Simulation summary

1. reaction Ta(N(CH3)2)4(NH)* → Ta(N(CH3)2)4N* + H* on N-terminated ε-TaN(10-11): optB88-vdW//rev-vdW-DF2 (remark: this method puts whole depositions too far uphill) reaction energy relative to isolated adsorbed species, without coadsorbate interactions -1.00 eV
2. dissociation of adsorbed CoH(PF3)2 into adsorbed Co(PF3)2 and H on Co(0001): rev-vdW-DF2 (remark: this method puts whole depositions too far uphill; a bond is so stretched that an adsorbate may be little more than its pieces; a ligand is bound by another atom than usual) reaction energy relative to isolated adsorbed species, without coadsorbate interactions -0.36 eV
3. RuCl(CO)3* fragmentation step giving RuCl(CO)2* + CO* on an Ru(0001) slab: RPBE//rev-vdW-DF2 (remark: this method puts whole depositions too far uphill) reaction energy relative to isolated adsorbed species, without coadsorbate interactions -0.11 eV
4. reaction Rh(cyclo[CCHCHCHCH])(C2H4)2* → Rh(C2H4)2* + cyclo[CCHCHCHCH]* on Si-terminated MnP-type RhSi(011) (axes b < a < c): rev-vdW-DF2 (remark: this method puts whole depositions too far uphill) reaction energy relative to isolated adsorbed species, without coadsorbate interactions -0.36 eV
5. otherwise H-covered 4H-SiC(0001) with bilayer steps, reaction BH2* → BH* + H* (decomposition of an adsorbed fragment; the group's H moves to a surface C atom that is two bonds from its site) at two neighbouring atoms of a step's edge (C-BH2 and bare C), 2.62 nm² cell: r2SCAN+rVV10 (remark: not checked against measurements; other bonds change too) ΔE_rxn -0.62 eV
6. amorphous SiO2 surface bearing 4.1 OH groups per nm², reaction O-H* + ZrCp(NMe2)3 → O-Zr(C5H5)(NMe2)2* + HNMe2 (with further changes of bonds; ZrCp(NMe2)3 = (cyclopentadienyl)tris(dimethylamido)zirconium), A = 1.45 nm² per cell: r2SCAN+rVV10 (remark: not checked against measurements; one patch of a glass that a learned potential made; other bonds change too; the slab has a lower form) ΔE_rxn (separated reactants → separated products) -2.15 eV
7. clean Mo(110), reaction Mo(CO)6 → Mo(CO)5* + CO* at a full inhibitor layer of pyridine (bound by pyridine → C5H4N* + ½ H2; 4.6 per nm²), less one molecule per cell,, A = 1.54 nm² per cell: optB88-vdW//r2SCAN+rVV10 (remark: not checked against measurements) ΔE_r for forming the adsorbed products from the non-interacting reactants -1.86 eV
8. the reaction CH3C(O)CHCCHC* + O* → CH2C(O)CHCCHC* + OH* on Ir(111): RPBE//rev-vdW-DF2 (remark: not checked against measurements) reaction energy relative to isolated adsorbed species, without coadsorbate interactions 0.40 eV
9. surface reaction WF5(ads) + AlH3F(ads) → WHF5(ads) + AlH2F(ads) on W(110): RPBE//rev-vdW-DF2 (remark: this method puts whole depositions too far uphill) reaction energy relative to isolated adsorbed species, without coadsorbate interactions 1.03 eV
10. amorphous SiBCN with 8% H (modelled as Si28B24N54C8H10), reaction B-N + HF → B-F + H-N of one molecule with one B-N bond, mean over 3 typical bonds: rev-vdW-DF2 on r2SCAN+rVV10 geometries (remark: the same calculation in r2SCAN+rVV10 missed its lab check on reaction energies; the glass is a bond-switching model; this glass's gap and easiest reactions may be those of defects; many such bonds gave no path; at some sites the attacked bond doesn't fully break) energy change on reaction, starting from the free gas and the gas-free glass (negative when favoured) -0.58 eV
11. H-terminated Si(100)-(2×1), one H per surface dimer atom, reaction Ru(dmbd)(CO)3 → Ru(dmbd)(CO)2* + CO (Ru(dmbd)(CO)3 = tricarbonyl(2,3-dimethylbutadiene)ruthenium), A = 1.18 nm² per cell: HSE06-D3(BJ)//r2SCAN+rVV10 (remark: not checked against measurements) ΔE_r for forming the adsorbed products from the non-interacting reactants 0.02 eV, ΔE_rxn (separated reactants → separated products) 0.24 eV, reaction energy for desorption of the gaseous product 0.22 eV
12. TiSi(210) surface reaction SiH3I* → SiH2I* + H* (Si-terminated slab, cell edges b < c < a): rev-vdW-DF2 (remark: not checked against measurements) reaction energy relative to isolated adsorbed species, without coadsorbate interactions 0.04 eV
13. H2O* → OH* + H* on Rh(111) precovered with 9.9 CO/nm², in-plane cell area 1.01 nm²: r2SCAN+rVV10//rev-vdW-DF2 (remark: not checked against measurements; the slab's lower magnetic state isn't used) reaction energy relative to isolated adsorbed species, without coadsorbate interactions 0.62 eV
14. scission of surface-bound CH2NH into surface-bound CH2 and NH on the Co/Si termination of CoSi(100): rev-vdW-DF2 (remark: not checked against measurements) reaction energy relative to isolated adsorbed species, without coadsorbate interactions 0.30 eV
15. CHCHC(ads) → C2H2(ads) + C(ads) on mixed-terminated (Ni/Si) NiSi(111): optB88-vdW//rev-vdW-DF2 (remark: not checked against measurements; the surface itself rearranges) reaction energy relative to isolated adsorbed species, without coadsorbate interactions 0.31 eV
16. Si0.5Ge0.5(100)-(2×1), with one Cl on each dimer atom, etch step (*Ge)(*Si)SiCl2 + H(g) → (*Ge)SiHCl2 + *Si• (H• breaking the Si-Si back bond; once the site has reacted with 1 Cl2), 1.22 nm² cell: HSE06-D3(BJ)//r2SCAN+rVV10 (remark: not checked against measurements; includes the strain of a crowded layer; one random arrangement of the alloy) lowest reaction energy found among the sites, separated reactants to product -2.06 eV